rev-vdW-DF2 gives bond scission in cyclo[C(CH(CH3)2)CHCHC(CH3)(O)CHCH]* that forms cyclo[C(CH(CH3)2)CHCC(CH3)(O)CHCH]* and an adatom of H on Ru(10-15) a C-H distance in the transition state (breaking bond) of 1.55 Å, a magnitude of the transition state's imaginary frequency (rigid slab) of 872 cm-1, a net Bader charge on the adsorbate in the transition state of -1.10 e and a zero-point correction to the forward barrier of -0.17 eV.